LAK gives monoclinic AlAs4GaIn3P (Cm) (remark: doubtful: it includes the strain energy of another functional's geometry) an energy of mixing from Ga4AlPAs4 and In4AlPAs4 in the Imm2 structure of 6.952 meV/atom.